1. Cd1 Cl6 Ge1, isolated sheet: HSE06 calculated smallest direct gap 4.133 eV
2. S1 Se7 Sn4 in C2, no. 5: SevenNet-l3i5 (machine-learned potential) energy of formation -0.32 eV/atom
3. Pb1 S3 Ti1 in R3m, no. 160, +2% uniaxial strain parallel to [11-20]: rev-vdW-DF2 volume 22.3 Å³/atom
4. Al2 Ga1 In3 Sb6 in P3m1, no. 156, -1.5% (11-20) biaxial strain: PBEsol energy relative to the unstrained cell 4.464 meV/atom, mean in-plane stress, positive in tension -1.400 GPa